DFT results

double perovskite Ba2YBiO6 (space group Fm-3m, No. 225)
functional: DFT-r2SCAN
modulus of elasticity in shear: 76 GPa
Young's modulus: 190 GPa